DFT results

monoclinic HfO2, La substituting for Hf paired with Sn substituting for Hf, charge 0, spin 1/2, about C1 symmetry, nucleus: Hf with 7 O at 2.00 to 2.34 Å, 2.17 Å from the atom with the most spin | HSE (remark: the isotropic part lacks core polarization) | ¹⁷⁷Hf HFC principal value A_ii (lowest in magnitude): -21.8 MHz | ¹⁷⁷Hf A-tensor eigenvalue of intermediate magnitude: -23.4 MHz | ¹⁷⁷Hf principal hyperfine coupling constant (largest in magnitude): -25.0 MHz
rutile SnO2, Hg substituting for Sn, charge +1, spin 1/2, about C2h symmetry, nucleus: O with 1 Hg at 2.04 Å and 2 Sn at 2.11 Å, 3.01 Å from the atom with the most spin, mean of 2 alike | PBEsol on HSE06 geometries | ¹⁷O isotropic hyperfine coupling constant: -8.18 MHz | electron–nuclear dipolar coupling constant T for ¹⁷O (A∥ = A_iso + 2T): -5.25 MHz | ¹⁷O NQCC: -10.1 MHz | net unpaired spin inside the atomic Voronoi polyhedron: 0.030 electrons
rearranged form of hydroxylated hexagonal La2O3(0001), with OH, recoil ejection of OH from the surface, kick along the outward normal to the group OH as a whole, which has 2 O-La bonds to the surface and whose O lies 0.76 Å below the highest atom, 1.20 nm² cell at 0 K | r2SCAN+rVV10 on r2SCAN geometries (remark: not checked against measurements) | unrelaxed binding energy of OH (cost of removal as a neutral unit, all atoms fixed): 5.65 eV
adsorbed Co monomer on C-modified Pt(111) (¼ ML C) | GGA-PBEsol (remark: not checked against measurements; the added element's arrangement is assumed) | lowest hopping diffusion barrier: 0.852 eV